According to r2SCAN+rVV10, fluorinated α-Al2O3(1-102) (8.2 nm⁻² terminal F, 8.2 nm⁻² bridging F) with adsorbed WF6 (coverage 0.82 per nm², intact) (remark: the surface is metastable, as it has a lower form; a bond of the surface opens) has a shortest bond from adsorbate F to surface Al of 1.82 Å and a largest change in W-F bond length on adsorption of 0.160 Å.